Calculated properties

Calculations on NH3 adsorbed on W(110), with half a layer of O in threefold hollows (2×1) (coverage 0.88 per nm², intact) with RPBE yield a shortest bond from adsorbate N to surface W of 2.35 Å.